First-principles data

| Crystal | Space group | Theory | Remark | Bulk modulus B [GPa] |
|---|---|---|---|---|
| Co2 Ge2 Ni1 | P-6m2 | MACE-MPA-0 (machine-learned potential) | not the ground state | 174 |